Computed values

Within N12, a (101) surface slab of NbRh (~11 Å thick, outermost Nb replaced by V) is found to have a calculated band gap of 0.00 eV.